Within r2SCAN, cubic AlV2O4 in #227 (element: H) is found to have a computed Eg (H-filled) of 0.66 eV.